Simulation summary

r2SCAN molecular dynamics predicts that the recoil ejection of Cl from the surface of Si(100)-(2×1), with one Cl on each dimer atom (kick 50° from the outward normal at a random open azimuth to the Cl atom, which has 1 Cl-Si bond to the surface and is outermost, 1.18 nm² cell at 0 K, one trajectory after a recoil of 5.899 eV) has a force on chlorine directed back towards the surface at 193.04 fs of 0.05 eV/Å.
r2SCAN molecular dynamics gives the recoil ejection of Cl from the surface of initially bare TiN(100), then modified (N replaced by 3 Cl: 2.8 per nm²) (kick along the outward normal to the Cl atom, which has 2 Cl-Ti bonds to the surface and is outermost, 0.71 nm² cell at 0 K, one trajectory after a recoil of 6.832 eV) (remark: the fragment may still share charge with the slab where its flight was stopped) a force on chlorine directed back towards the surface at 75.65 fs of 0.97 eV/Å, a force on chlorine directed back towards the surface at 93.2 fs of 0.59 eV/Å and a force on chlorine directed back towards the surface at 109.17 fs of 0.31 eV/Å.